Calculated properties

crystal & space group & system & functional & remark & surface energy [J m-2] \\
\hline
tetragonal PdZn$_{3}$ & No. 139 & (100) facet, 9.2 Å thick film & HSE06 & doubtful: it includes the strain energy of another functional's geometry & 1.31 \\
Ba4PI5 & C2/m & (010) surface, 9.7 Å film & r²SCAN & - & 0.32 \\